Simulation summary

Compound, Space group, Theory, Ratio of absorption cross-section to particle volume for a small sphere suspended in water at wavelengths of 400 to 700 nm [μm²/μm³], Ratio of absorption cross-section to particle volume for a small sphere suspended in water at wavelengths of 700 to 1350 nm [μm²/μm³]
SrCu5In, I-4m2, r²SCAN, 25, 3.4
rhombohedral Au17Sr2, "R-3m, rhombohedral", r²SCAN, 27, 3.5
tetragonal NbPdW, "P4/nmm, tetragonal", r²SCAN, 8.6, 3.5
Sr3Hg2Sb4, C2/m, r2SCAN+rVV10, 10, 2.7